Q: What does transition-state theory on rev-vdW-DF2//r2SCAN+rVV10 give for tetrakis(dimethylamido)titanium adsorbed on bare Mo(110) (1.12 nm² cell) (remark: this method missed its lab check on desorption)?
A: The Arrhenius Ea for molecular desorption at 250 °C is 3.08 eV, the common logarithm of k_des in s⁻¹ for the molecularly adsorbed species leaving intact at 150 °C is -13.4, the common logarithm of k_des in s⁻¹ for the molecularly adsorbed species leaving intact at 250 °C is -6.4, the common logarithm of k_des in s⁻¹ for the molecularly adsorbed species leaving intact at 350 °C is -1.6 and the common logarithm of k_des in s⁻¹ for the molecularly adsorbed species leaving intact at 450 °C is 1.8.

Q: What does transition-state theory on optB88-vdW//r2SCAN+rVV10 give for tetrakis(dimethylamido)hafnium adsorbed on a full inhibitor layer of 1,3-dimethylimidazol-2-ylidene (bound by IMe → C5H7N2* + ½ H2; 3.4 per nm²) on bare W(110) (1.48 nm² cell) (remark: not checked against measurements; with estimated vibrations)?
A: The Arrhenius Ea for molecular desorption at 250 °C is 0.77 eV, the common logarithm of k_des in s⁻¹ for the molecularly adsorbed species leaving intact at 150 °C is 9.9, the common logarithm of k_des in s⁻¹ for the molecularly adsorbed species leaving intact at 250 °C is 11.7 and the common logarithm of k_des in s⁻¹ for the molecularly adsorbed species leaving intact at 350 °C is 12.9.

Task: estimate the transition-state theory on r2SCAN+rVV10 result for HfCl4 adsorbed on a full inhibitor layer of acetic acid (bound by AcOH + OH* → C2H3O2* + H2O; 4.1 per nm²), less one molecule per cell, on amorphous MoO₃, OH coverage 4.1 nm⁻² (native MoOx model) (1.46 nm² supercell) (remark: not checked against measurements; a better pose may have been missed; a structure isn't fully relaxed; one patch of a glass that a learned potential made; the reference layer relaxed to a lower form; with estimated vibrations).
Answer: Arrhenius Ea for molecular desorption at 250 °C 1.09 eV, log10(A_des / s⁻¹) for molecular desorption at 250 °C 17.8, common logarithm of k_des in s⁻¹ for the molecularly adsorbed species leaving intact at 150 °C 4.8, common logarithm of k_des in s⁻¹ for the molecularly adsorbed species leaving intact at 250 °C 7.3 and common logarithm of k_des in s⁻¹ for the molecularly adsorbed species leaving intact at 350 °C 9.0

Q: What does transition-state theory on rev-vdW-DF2//r2SCAN+rVV10 give for MoO2Br2 adsorbed on a full inhibitor layer of acetic acid (bound by AcOH + NH2* → C2H3O2* + NH3; 4.3 per nm²), less one molecule per cell, on a-Si₃N₄ surface bearing 4.3 NH₂ groups and 4.3 NH groups per nm² (1.16 nm² supercell) (remark: not checked against measurements; one patch of a glass that a learned potential made; the slab has a lower form; with estimated vibrations)?
A: The Arrhenius Ea for molecular desorption at 400 °C is 1.07 eV, the common logarithm of k_des in s⁻¹ for the molecularly adsorbed species leaving intact at 250 °C is 7.5, the common logarithm of k_des in s⁻¹ for the molecularly adsorbed species leaving intact at 400 °C is 9.9 and the common logarithm of k_des in s⁻¹ for the molecularly adsorbed species leaving intact at 550 °C is 11.3.

Q: What does transition-state theory on rev-vdW-DF2//r2SCAN+rVV10 give for TaCl5 adsorbed on methylated a-SiO₂ (SiOCH model) with 2.8 Si-CH₃ and 1.4 OH per nm² (1.45 nm² supercell) (remark: not checked against measurements; one patch of a glass that a learned potential made; the slab may have a lower form)?
A: The Arrhenius Ea for molecular desorption at 250 °C is 0.69 eV, the common logarithm of k_des in s⁻¹ for the molecularly adsorbed species leaving intact at 150 °C is 9.3, the common logarithm of k_des in s⁻¹ for the molecularly adsorbed species leaving intact at 250 °C is 10.9, the common logarithm of k_des in s⁻¹ for the molecularly adsorbed species leaving intact at 350 °C is 12.0 and the common logarithm of k_des in s⁻¹ for the molecularly adsorbed species leaving intact at 450 °C is 12.7.

Task: estimate the transition-state theory on rev-vdW-DF2//r2SCAN+rVV10 result for MoO2Cl2 adsorbed on a full inhibitor layer of bis(dimethylamino)dimethylsilane (bound by SiMe2(NMe2)2 → SiC6H17N2* + ½ H2; 1.9 per nm²) on bare (0001) face of ruthenium (1.57 nm² supercell) (remark: not checked against measurements; it binds more strongly between the inhibitors; the adsorbed precursor is ionized, so this holds only at about one per cell; with estimated vibrations).
Answer: Arrhenius Ea for molecular desorption at 400 °C 0.69 eV, common logarithm of k_des in s⁻¹ for the molecularly adsorbed species leaving intact at 250 °C 9.8, common logarithm of k_des in s⁻¹ for the molecularly adsorbed species leaving intact at 400 °C 11.3 and common logarithm of k_des in s⁻¹ for the molecularly adsorbed species leaving intact at 550 °C 12.2

Task: estimate the transition-state theory on optB88-vdW//r2SCAN+rVV10 result for Mo(CO)6 adsorbed on a full inhibitor layer of butyl(dimethylamino)dimethylsilane (bound by SiMe2(nBu)(NMe2) + H* → SiC6H15* + C2H7N; 2.7 per nm²) on a-Al₂O₃ with an OH site density of 7.2 sites/nm² (1.11 nm² supercell) (remark: not checked against measurements; one patch of a glass that a learned potential made; the slab has a lower form; with estimated vibrations).
Answer: Arrhenius Ea for molecular desorption at 250 °C 0.54 eV, common logarithm of k_des in s⁻¹ for the molecularly adsorbed species leaving intact at 150 °C 10.0, common logarithm of k_des in s⁻¹ for the molecularly adsorbed species leaving intact at 250 °C 11.3 and common logarithm of k_des in s⁻¹ for the molecularly adsorbed species leaving intact at 350 °C 12.1

Q: What does transition-state theory on HSE06-D3(BJ)//r2SCAN+rVV10 give for WF6 adsorbed on a-HfO₂ with an OH site density of 6.7 sites/nm² (1.19 nm² supercell) (remark: not checked against measurements; includes a rearrangement of the surface; one patch of a glass that a learned potential made)?
A: The Arrhenius Ea for molecular desorption at 250 °C is 2.22 eV, the common logarithm of k_des in s⁻¹ for the molecularly adsorbed species leaving intact at 150 °C is -9.0, the common logarithm of k_des in s⁻¹ for the molecularly adsorbed species leaving intact at 250 °C is -4.0, the common logarithm of k_des in s⁻¹ for the molecularly adsorbed species leaving intact at 350 °C is -0.5 and the common logarithm of k_des in s⁻¹ for the molecularly adsorbed species leaving intact at 450 °C is 1.9.

Task: estimate the transition-state theory on r2SCAN+rVV10 result for ethanol adsorbed on bare (111) face of copper (0.88 nm² supercell).
Answer: Arrhenius Ea for molecular desorption at 250 °C 0.55 eV, log10(A_des / s⁻¹) for molecular desorption at 250 °C 15.9, common logarithm of k_des in s⁻¹ for the molecularly adsorbed species leaving intact at 150 °C 9.3, common logarithm of k_des in s⁻¹ for the molecularly adsorbed species leaving intact at 250 °C 10.6, common logarithm of k_des in s⁻¹ for the molecularly adsorbed species leaving intact at 350 °C 11.4 and common logarithm of k_des in s⁻¹ for the molecularly adsorbed species leaving intact at 450 °C 12.0

Task: estimate the transition-state theory on HSE06-D3(BJ)//r2SCAN+rVV10 result for methylsilane adsorbed on p(2×2) asymmetric-dimer structure of clean Ge(100) (1.28 nm² supercell) (remark: not checked against measurements).
Answer: Arrhenius Ea for molecular desorption at 250 °C 0.55 eV, common logarithm of k_des in s⁻¹ for the molecularly adsorbed species leaving intact at 150 °C 8.9, common logarithm of k_des in s⁻¹ for the molecularly adsorbed species leaving intact at 250 °C 10.2, common logarithm of k_des in s⁻¹ for the molecularly adsorbed species leaving intact at 350 °C 11.0 and common logarithm of k_des in s⁻¹ for the molecularly adsorbed species leaving intact at 450 °C 11.6

Q: What does transition-state theory on rev-vdW-DF2//r2SCAN+rVV10 give for MoCl5 adsorbed on a full inhibitor layer of bis(dimethylamino)dimethylsilane (bound by SiMe2(NMe2)2 → SiC4H12N* + C2H6N*; 1.1 per nm²), less one molecule per cell, on bare TiN(100) (1.78 nm² cell) (remark: not checked against measurements; with estimated vibrations)?
A: The Arrhenius Ea for molecular desorption at 400 °C is 5.82 eV, the common logarithm of k_des in s⁻¹ for the molecularly adsorbed species leaving intact at 250 °C is -36.9, the common logarithm of k_des in s⁻¹ for the molecularly adsorbed species leaving intact at 400 °C is -24.3 and the common logarithm of k_des in s⁻¹ for the molecularly adsorbed species leaving intact at 550 °C is -16.4.

Task: estimate the transition-state theory on r2SCAN+rVV10 result for Hf(NO3)4 adsorbed on a-TiO₂ with an OH site density of 4.1 sites/nm² (1.46 nm² supercell) (remark: not checked against measurements; one patch of a glass that a learned potential made).
Answer: Arrhenius Ea for molecular desorption at 250 °C 1.70 eV, log10(A_des / s⁻¹) for molecular desorption at 250 °C 20.0, common logarithm of k_des in s⁻¹ for the molecularly adsorbed species leaving intact at 150 °C -0.2, common logarithm of k_des in s⁻¹ for the molecularly adsorbed species leaving intact at 250 °C 3.7, common logarithm of k_des in s⁻¹ for the molecularly adsorbed species leaving intact at 350 °C 6.3 and common logarithm of k_des in s⁻¹ for the molecularly adsorbed species leaving intact at 450 °C 8.2

Task: estimate the transition-state theory on rev-vdW-DF2//r2SCAN+rVV10 result for MoO2Cl2 adsorbed on a-Ta₂O₅ with an OH site density of 4.7 sites/nm² (1.27 nm² supercell) (remark: not checked against measurements; includes a surface proton's move; one patch of a glass that a learned potential made; the slab has a lower form).
Answer: Arrhenius Ea for molecular desorption at 250 °C 1.46 eV, common logarithm of k_des in s⁻¹ for the molecularly adsorbed species leaving intact at 150 °C 1.2, common logarithm of k_des in s⁻¹ for the molecularly adsorbed species leaving intact at 250 °C 4.6, common logarithm of k_des in s⁻¹ for the molecularly adsorbed species leaving intact at 350 °C 6.8 and common logarithm of k_des in s⁻¹ for the molecularly adsorbed species leaving intact at 450 °C 8.5

Task: estimate the transition-state theory on r2SCAN+rVV10 result for MoCl5 adsorbed on a full inhibitor layer of aniline (bound by aniline + OH* → C6H6N* + H2O; 2.3 per nm²), less one molecule per cell, on hydroxylated (1̄11) surface of monoclinic ZrO₂, with 4.5 bridging OH groups per nm² (1.33 nm² supercell) (remark: not checked against measurements; with estimated vibrations).
Answer: Arrhenius Ea for molecular desorption at 400 °C 2.57 eV, log10(A_des / s⁻¹) for molecular desorption at 400 °C 17.8, common logarithm of k_des in s⁻¹ for the molecularly adsorbed species leaving intact at 250 °C -7.0, common logarithm of k_des in s⁻¹ for the molecularly adsorbed species leaving intact at 400 °C -1.5 and common logarithm of k_des in s⁻¹ for the molecularly adsorbed species leaving intact at 550 °C 2.0

Q: What does transition-state theory on rev-vdW-DF2//r2SCAN+rVV10 give for HfI4 adsorbed on bare C54-TiSi2(001) (1.57 nm² cell) (remark: not checked against measurements; the slab has a lower form)?
A: The Arrhenius Ea for molecular desorption at 250 °C is 4.50 eV, the common logarithm of k_des in s⁻¹ for the molecularly adsorbed species leaving intact at 150 °C is -34.9, the common logarithm of k_des in s⁻¹ for the molecularly adsorbed species leaving intact at 250 °C is -24.6, the common logarithm of k_des in s⁻¹ for the molecularly adsorbed species leaving intact at 350 °C is -17.7 and the common logarithm of k_des in s⁻¹ for the molecularly adsorbed species leaving intact at 450 °C is -12.7.